First-principles data

PBEsol on HSE06 geometries gives Al on Hf's site next to N on O's site in HfZrO4 (space group Pc) (polar orthorhombic phase, Hf and Zr in alternate (001) planes, charge +3, spin 1/2, on the O site with 2 Hf and 1 Zr at a mean 2.11 Å, about C1 symmetry) a total aluminum spin population of 0.02 electrons, a total hafnium spin population of 0.01 electrons, a total nitrogen spin population of 0.52 electrons, a total oxygen spin population of 0.43 electrons and a total zirconium spin population of 0.03 electrons.

r2SCAN on HSE06 geometries gives interstitial Ir in alpha-Al2O3 (space group R-3c) (charge 0, spin 1/2, about C1 symmetry) (remark: this charge is never the stable one) a total aluminum spin population of -0.01 electrons, a total iridium spin population of 0.74 electrons and a total oxygen spin population of 0.27 electrons.

DFT-HSE06 predicts that Sc on Al's site next to a vacancy of N in wurtzite AlN (space group P63mc) (charge +2, spin 1/2, about Cs symmetry) has a total aluminum spin population of 0.52 electrons, a total nitrogen spin population of 0.24 electrons and a total scandium spin population of 0.24 electrons.

DFT-HSE06 predicts that the Al–Ga complex (AlTi–GaTi) in rutile TiO<sub>2</sub> (space group P4<sub>2</sub>/mnm, no. 136) (charge state -1, total spin 1/2, approximate point group C1) (remark: this charge is never the stable one) has a total aluminum spin population of -0.01 electrons, a total gallium spin population of -0.01 electrons, a total oxygen spin population of 1.04 electrons and a total titanium spin population of -0.03 electrons.

DD-PBE0 on HSE06 geometries gives the Al–O complex (Al<sub>La</sub>–O<sub>i</sub>) in A-type La<sub>2</sub>O<sub>3</sub> (charge state +1, total spin 1/2, approximate point group C1) a total aluminum spin population of -0.01 electrons, a total lanthanum spin population of -0.01 electrons and a total oxygen spin population of 1.01 electrons.

r2SCAN on HSE06 geometries gives Al on Si's site next to B on Si's site in HfSiO4 (space group I41/amd) (charge -1, spin 1/2, about Cs symmetry) a total aluminum spin population of 0.00 electrons, a total boron spin population of -0.02 electrons, a total hafnium spin population of -0.02 electrons, a total oxygen spin population of 1.04 electrons and a total silicon spin population of 0.00 electrons.

DD-PBE0 on HSE06 geometries gives Al on Ga's site next to Ca on Ga's site in wurtzite GaN (space group P63mc) (charge +1, spin 1, about C1 symmetry) a total aluminum spin population of 0.00 electrons, a total calcium spin population of 0.08 electrons, a total gallium spin population of -0.04 electrons and a total nitrogen spin population of 1.96 electrons.

DD-PBE0 on HSE06 geometries predicts that Al on C's site next to Mg on C's site in C (space group Fd-3m) (charge +1, spin 1, about C3v symmetry) has a total aluminum spin population of 0.00 electrons, a total carbon spin population of 1.90 electrons and a total magnesium spin population of 0.10 electrons.

DD-PBE0 on HSE06 geometries gives the Al–H complex (Al<sub>Mg</sub>–H<sub>i</sub>) in rock-salt MgO (spin-1/2 center with charge +1, near-Cs symmetry) (remark: this charge is never the stable one) a total aluminum spin population of 0.00 electrons, a total hydrogen spin population of 0.52 electrons, a total magnesium spin population of 0.01 electrons and a total oxygen spin population of 0.46 electrons.